Simulation summary

compound & symmetry & theory & volume [Å³ per atom] \\
\hline
MoNiSb$_2$ & P6$_3$/mmc & r2SCAN & 18.7 \\
Cd$_6$LaSc & P4/mmm & PBEsol & 22.2 \\